DFT results

We ran rev-vdW-DF2 on an ordered monolayer of the thiol C7H8S (R-SH → RS* + ½ H2, R = benzyl) on (111) face of bare iridium (packing density 4.49 molecules/nm², 2 per supercell) (remark: this kind of calculation missed its lab check; such tilts were far too large) and found that its mean tilt angle θ of the tails relative to the surface normal is 23.5 °.
When an ordered monolayer of the phosphonic acid C12H11O3P (R-PO(OH)2 → RPO3H* + ½ H2, R = biphenyl-4-yl) on bare Al(111) (4.15 molecules per nm², 2 per cell) is calculated with rev-vdW-DF2 (remark: this kind of calculation missed its lab check; such tilts were far too large; a proton has passed between the heads, so the equation gives their average form), the mean tilt angle θ of the tails relative to the surface normal is 21 °.
We ran rev-vdW-DF2 on an ordered monolayer of the thiol C4H10S (R-SH → RS* + H*, R = butyl, H* on a surface anion) on bare tetragonal SrTiO3(001), SrO-ended (packing density 4.95 molecules/nm², 3 per supercell) (remark: this kind of calculation missed its lab check; such tilts were far too large; protons moved, so the layer isn't quite the equation's product) and found that its mean tilt angle θ of the tails relative to the surface normal is 21.3 °.
When an ordered monolayer of the phosphonic acid C6H7O3P (R-PO(OH)2 → RPO3* + H2, R = phenyl) on clean NiAl(110) surface (packing density 4.33 molecules/nm², 2 per supercell) is calculated with rev-vdW-DF2 (remark: this kind of calculation missed its lab check; such tilts were far too large), the mean tilt angle θ of the tails relative to the surface normal is 10 °.
When an ordered monolayer of the phosphonic acid C6H7O3P (R-PO(OH)2 → RPO3H* + ½ H2, R = phenyl) on clean ZrN(100) surface (packing density 3.82 molecules/nm², 2 per supercell) is calculated with rev-vdW-DF2 (remark: this kind of calculation missed its lab check; such tilts were far too large), the mean tilt angle θ of the tails relative to the surface normal is 35 °.
We ran rev-vdW-DF2 on an ordered monolayer of the phosphonic acid C18H39O3P (R-PO(OH)2 → RPO3H* + ½ H2, R = octadecyl) on (110) face of bare niobium (packing density 5.21 molecules/nm², 2 per supercell) (remark: this kind of calculation missed its lab check; such tilts were far too large) and found that its mean tilt angle θ of the tails relative to the surface normal is 26 °.
When an ordered monolayer of the phosphonic acid C6H7O3P (R-PO(OH)2 → RPO3H* + ½ H2, R = phenyl) on (110) face of bare tantalum (packing density 3.72 molecules/nm², 2 per supercell) is calculated with rev-vdW-DF2 (remark: this kind of calculation missed its lab check; such tilts were far too large; a ring has leant over, and binds through its carbons), the mean tilt angle θ of the tails relative to the surface normal is 71 °.
When an ordered monolayer of the phosphonic acid C6H7O3P (R-PO(OH)2 → RPO3* + H2, R = phenyl) on bare Pt(111) (5 molecules per nm², 2 per cell) is calculated with rev-vdW-DF2 (remark: this kind of calculation missed its lab check; such tilts were far too large), the mean tilt angle θ of the tails relative to the surface normal is 1 °.
We ran rev-vdW-DF2 on an ordered monolayer of the amine C6H7N (R-NH2 → RNH2*, R = phenyl) on clean rutile TiO2(110) slab (packing density 5.23 molecules/nm², 2 per supercell) (remark: this kind of calculation missed its lab check; sensitive to the slab's thickness; such tilts were far too large; not every molecule is bonded to the surface) and found that its mean tilt angle θ of the tails relative to the surface normal is 57 °.
We ran rev-vdW-DF2 on an ordered monolayer of the alkyne C8H6 (R-C≡CH → RCC* + ½ H2, R = phenyl) on (0001) face of bare cobalt (packing density 4.76 molecules/nm², 2 per supercell) (remark: this kind of calculation missed its lab check; such tilts were far too large) and found that its mean tilt angle θ of the tails relative to the surface normal is 14 °.
When an ordered monolayer of the alcohol C10H5F17O (R-OH → RO* + H*, R = 1H,1H,2H,2H-perfluorodecyl, H* on a surface anion) on clean rutile SnO2(110) slab (packing density 1.86 molecules/nm², 2 per supercell) is calculated with rev-vdW-DF2 (remark: this kind of calculation missed its lab check; sensitive to the slab's thickness; such tilts were far too large), the mean tilt angle θ of the tails relative to the surface normal is 64.5 °.
When an ordered monolayer of the alkyne C10H18 (Ge-H* + R-C≡CH → Ge-CH=CHR*, R = octyl) on Ge(111), with one H on each top Ge atom (4.81 molecules per nm², 2 per cell) is calculated with rev-vdW-DF2 (remark: this kind of calculation missed its lab check; such tilts were far too large), the mean tilt angle θ of the tails relative to the surface normal is 35 °.
When an ordered monolayer of the amine C8H19N (R-NH2 → RNH2*, R = octyl) on (0001) face of bare titanium (packing density 5.39 molecules/nm², 2 per supercell) is calculated with rev-vdW-DF2 (remark: this kind of calculation missed its lab check; r2SCAN+rVV10's magnetism here may be an artefact; such tilts were far too large; without spin, though the layer may be magnetic), the mean tilt angle θ of the tails relative to the surface normal is 21 °.
When an ordered monolayer of the carboxylic acid C13H26O2 (R-COOH → RCOO* + H*, R = dodecyl, H* on a surface anion) on clean rutile GeO2(110) slab (packing density 4.2 molecules/nm², 3 per supercell) is calculated with rev-vdW-DF2 (remark: this kind of calculation missed its lab check; sensitive to the slab's thickness; such tilts were far too large; protons moved, so the layer isn't quite the equation's product), the mean tilt angle θ of the tails relative to the surface normal is 45.7 °.
When an ordered monolayer of the phosphonic acid C4H11O3P (R-PO(OH)2 → RPO3H* + ½ H2, R = butyl) on (111) face of bare palladium (packing density 4.36 molecules/nm², 2 per supercell) is calculated with rev-vdW-DF2 (remark: this kind of calculation missed its lab check; r2SCAN+rVV10's magnetism here may be an artefact; such tilts were far too large), the mean tilt angle θ of the tails relative to the surface normal is 41.5 °.
When an ordered monolayer of the phosphonic acid C18H39O3P (R-PO(OH)2 → RPO3H* + ½ H2, R = octadecyl) on bare θ-TaN(0001), ending in Ta (3.84 molecules per nm², 2 per cell) is calculated with rev-vdW-DF2 (remark: this kind of calculation missed its lab check; such tilts were far too large; a head's P has sunk onto the metal, so it's no plain phosphonate; a packing that reacted further is lower, so the layer may not last; a proton has passed between the heads, so the equation gives their average form), the mean tilt angle θ of the tails relative to the surface normal is 47 °.
We ran rev-vdW-DF2 on an ordered monolayer of the phosphonic acid C12H11O3P (R-PO(OH)2 → RPO3H* + ½ H2, R = biphenyl-4-yl) on (100) face of bare copper (packing density 3.94 molecules/nm², 2 per supercell) (remark: this kind of calculation missed its lab check; such tilts were far too large) and found that its mean tilt angle θ of the tails relative to the surface normal is 30 °.